DFT results

Q: What does TASK give for an N dangling bond (backed by two Si) with Se in place of the N near the interface of Si3N4 on the polar faces of Al0.25Ga0.75N (3.3 Å into the amorphous Si3N4 from interface 1, the metal face, (0001), of Al0.25Ga0.75N against Si3N4) (remark: one site in one model; shallow levels aren't counted; includes a wider rearrangement of the stack; the carrier is trapped on other atoms nearby)?
A: The stable charge with the Fermi level at the VBM of Al0.25Ga0.75N is 2 e and the stable charge with the Fermi level at the CBM of Al0.25Ga0.75N is -2 e.